DFT results

CaCdCl4 (calcium cadmium chloride), two-dimensional (2D) nanosheet, in-plane uniaxial ε = -1.5%, ⊥ shortest lattice translation by HSE06 -> theoretical lowest direct bandgap 5.588 eV
SiGe (P63/mmc) by PBEsol -> volumetric mass density 4.758 g cm⁻³, average nearest-neighbor distance 2.601 Å, length of lattice vector a 3.722 Å, c-axis length 5.860 Å, minimum nearest-neighbour distance for Si 2.601 Å
TiNb4C2N3 (R-3m), at 5 GPa by PBE -> length of lattice vector a 3.101 Å, c-axis length 38.18 Å, volumetric mass density 7.606 g cm⁻³, average nearest-neighbor distance 2.187 Å
BaPbZr2O6 (barium lead zirconium oxide) (P4/mmm), +1.6% uniaxial strain parallel to [001] by PET-OMAD-S (machine-learned potential) -> V/N 14.5 Å3/atom